r²SCAN run on Ga2AlInO6 (Cm) (remark: doubtful: it includes the strain energy of another functional's geometry) finished: enthalpy of formation = -2.28 eV atom⁻¹